Calculated properties

| Formula | Symmetry | Method | Remark | νH | Longitudinal wave velocity of the polycrystalline aggregate [km s⁻¹] | Transverse acoustic velocity vT in polycrystalline form [km s⁻¹] | Debye characteristic temperature from elastic data [K] | expt. |
|---|---|---|---|---|---|---|---|---|
| cubic ordered Mg0.5Cd0.5Al2S4 | F-43m, No. 216 | PET-OMAD-S (machine-learned potential) | - | 0.338 | 6.228 | 3.081 | 386.1 | - |
| perovskite RbMnF3 | Pm-3m | PBEsol | not the ground state | 0.300 | 5.613 | 3.001 | 405.8 | Poisson's ratio = 0.283 (perovskite (cubic), 295 K, Hill average from single-crystal constants, ultrasonic pulse), longitudinal speed of sound = 5.115 km/s (perovskite, 300 K, Hill average of measured single-crystal constants, ultrasonic pulse), transverse speed of sound = 2.811 km/s (perovskite, 300 K, Hill average of measured single-crystal constants, ultrasonic pulse), Debye temperature = 375 K (300 K, from elastic constants) |
| α-Ta | - | optB88-vdW | - | 0.350 | 4.133 | 1.987 | 253.2 | Poisson's ratio = 0.351 (bcc), longitudinal speed of sound = 4240 m/s (293 K), transverse speed of sound = 2036 m/s, or 2.036 km/s (293 K), Debye temperature = 230 K (approximate value) |
| fcc Au | - | PBE | - | 0.420 | 3.071 | 1.138 | 146.8 | Poisson's ratio = 0.42 (fcc), longitudinal speed of sound = 3.291 km/s (298 K, quasi-isotropic), transverse speed of sound = 1200 m/s (293 K, hard drawn), Debye temperature = 175 K (resistivity, electrical conductivity) |
| Fe3Cu | Pm-3m | PBEsol | - | 0.291 | 5.680 | 3.085 | 462.6 | - |
| Co3Ag | Pm-3m | PBEsol | - | 0.301 | 5.559 | 2.968 | 431.4 | - |
| RbAsO3 | Pm-3m | PBEsol | - | 0.134 | 6.783 | 4.409 | 634.8 | - |
| cubic Al | Fm-3m, No. 225 | PBEsol | - | 0.337 | 6.627 | 3.283 | 433.2 | Poisson's ratio = 0.34 (face-centered cubic), longitudinal speed of sound = 6420 m/s, or 6.42 km/s (298 K, rolled), transverse speed of sound = 3111 m/s, or 3.111 km/s (293 K), Debye temperature = 394 K (fcc, mean value) |